Task: estimate the scalar-relativistic MP2 result for a neutral Y atom interacting with a second neutral Y atom in vacuum (lowest state found, referenced to the free atoms) (remark: not checked against measurements).
Answer: V(r = 0.3 Å) 9502.3 eV, V(r = 0.5 Å) 2326.8 eV, V(r = 0.6 Å) 1266.5 eV, V(r = 0.7 Å) 757.4 eV, V(r = 0.8 Å) 481.3 eV and V(r = 0.9 Å) 313.1 eV

Task: estimate the scalar-relativistic r²SCAN result for a single gas-phase pair of neutral Ni and Au atoms (lowest state found, referenced to the free atoms) (remark: not checked against measurements).
Answer: V(r = 1.4 Å) 24.89 eV, V(r = 1.5 Å) 14.80 eV, V(r = 1.6 Å) 8.240 eV, V(r = 1.8 Å) 1.261 eV, V(r = 2 Å) -1.449 eV and V(r = 2.2 Å) -2.362 eV

Q: What does scalar-relativistic Hartree-Fock give for a neutral V atom interacting with a second neutral V atom in vacuum (lowest state found, referenced to the free atoms) (remark: not checked against measurements)?
A: The V(r = 0.2 Å) is 9965.3 eV, the V(r = 0.25 Å) is 6190.5 eV, the V(r = 0.3 Å) is 3985.1 eV, the V(r = 0.35 Å) is 2663.7 eV, the V(r = 0.4 Å) is 1856.3 eV and the V(r = 0.45 Å) is 1345.8 eV.

Q: What does scalar-relativistic CCSD(T) give for a single gas-phase pair of neutral N and Rh atoms (lowest state found, referenced to the free atoms) (remark: not checked against measurements)?
A: The V(r = 0.45 Å) is 866.4 eV, the V(r = 0.5 Å) is 644.3 eV, the V(r = 0.6 Å) is 356.4 eV, the V(r = 0.7 Å) is 192.3 eV, the V(r = 0.8 Å) is 103.6 eV and the V(r = 0.9 Å) is 55.59 eV.

Task: estimate the scalar-relativistic r²SCAN result for a single gas-phase pair of neutral Mg and Cd atoms (lowest state found, referenced to the free atoms) (remark: not checked against measurements).
Answer: V(r = 0.2 Å) 10391.2 eV, V(r = 0.25 Å) 6383.3 eV, V(r = 0.3 Å) 4208.0 eV, V(r = 0.35 Å) 2937.1 eV, V(r = 0.4 Å) 2100.0 eV and V(r = 0.45 Å) 1512.8 eV

Task: estimate the scalar-relativistic PBE0 result for a single gas-phase pair of neutral Pd and Os atoms (lowest state found, referenced to the free atoms) (remark: not checked against measurements; lacks spin-orbit coupling, which matters here).
Answer: V(r = 1.1 Å) 150.3 eV, V(r = 1.2 Å) 92.28 eV, V(r = 1.3 Å) 56.64 eV, V(r = 1.4 Å) 34.80 eV, V(r = 1.5 Å) 21.05 eV and V(r = 1.6 Å) 12.52 eV

Task: estimate the scalar-relativistic CCSD(T) result for a single gas-phase pair of neutral I and Pt atoms (lowest state found, referenced to the free atoms) (remark: not checked against measurements; less sure, as one determinant describes the pair poorly).
Answer: V(r = 0.6 Å) 2489.8 eV

Q: What does scalar-relativistic MP2 give for an isolated pair of neutral Nb and Os atoms (lowest electronic state found, relative to the separate atoms) (remark: not checked against measurements; lacks spin-orbit coupling, which matters here; far from CCSD(T), as second order isn't enough)?
A: The V(r = 1.4 Å) is 19.44 eV, the V(r = 1.5 Å) is 6.277 eV, the V(r = 1.6 Å) is -1.804 eV and the V(r = 2 Å) is -7.006 eV.

Q: What does scalar-relativistic ωB97M-V give for a single gas-phase pair of neutral Ge and I atoms (lowest state found, referenced to the free atoms) (remark: not checked against measurements)?
A: The V(r = 0.7 Å) is 821.1 eV, the V(r = 0.8 Å) is 500.3 eV, the V(r = 0.9 Å) is 306.6 eV, the V(r = 1 Å) is 192.5 eV, the V(r = 1.1 Å) is 124.5 eV and the V(r = 1.2 Å) is 82.40 eV.

Q: What does scalar-relativistic r²SCAN give for a single gas-phase pair of neutral F and Lu atoms (lowest state found, referenced to the free atoms) (remark: not checked against measurements)?
A: The V(r = 0.2 Å) is 10046.1 eV, the V(r = 0.25 Å) is 6134.8 eV, the V(r = 0.3 Å) is 3972.5 eV, the V(r = 0.35 Å) is 2642.9 eV, the V(r = 0.4 Å) is 1810.5 eV and the V(r = 0.45 Å) is 1279.5 eV.

Task: estimate the scalar-relativistic r²SCAN result for an isolated pair of neutral Li and Mg atoms (lowest electronic state found, relative to the separate atoms) (remark: not checked against measurements).
Answer: V(r = 1.2 Å) 8.722 eV, V(r = 1.3 Å) 6.796 eV, V(r = 1.4 Å) 5.364 eV, V(r = 1.5 Å) 4.248 eV, V(r = 1.6 Å) 3.354 eV and V(r = 1.8 Å) 2.047 eV

Task: estimate the scalar-relativistic LDA result for a single gas-phase pair of neutral Kr and Pt atoms (lowest state found, referenced to the free atoms) (remark: not checked against measurements; lacks spin-orbit coupling, which matters here).
Answer: V(r = 1.1 Å) 140.3 eV, V(r = 1.2 Å) 87.86 eV, V(r = 1.3 Å) 55.10 eV, V(r = 1.4 Å) 34.27 eV, V(r = 1.5 Å) 20.87 eV and V(r = 1.6 Å) 12.26 eV